| crystal | symmetry | functional | result |
|---|---|---|---|
| La4Pt3Ga | Pmm2 | r²SCAN | field gradient Vzz (Ga) 3.67 ×10²¹ V/m²; field gradient's asymmetry (Ga) 0.80; quadrupole coupling size (Ga) 15.2 MHz; highest NQR line (Ga) 8.37 MHz |
| strontium bismuth gallium oxide (Sr2BiGaO6) | P2_1/c, No. 14 | r²SCAN | electrons per atom (filled shells, Bi 6s) 1.0; band centre from the valence band top (filled shells, Bi 6s) -8.77 eV; electrons per atom (filled shells, Bi 6p) 1.1; band centre from the valence band top (filled shells, Bi 6p) -3.92 eV; electrons per atom (filled shells, Ga 4s) 0.5; band centre from the valence band top (filled shells, Ga 4s) -5.88 eV |